LaNiO2(O2) (P-1), (110) face, top layer O, then O and LaNi by r2SCAN+U -> displacement of surface oxygen atoms away from the middle of the slab -0.20 Å
HfTi2Ni4Sb4 (I-42m), (101) surface, ending in half a plane of Sb over Ni by DFT-r2SCAN -> displacement of surface antimony atoms away from the middle of the slab -0.10 Å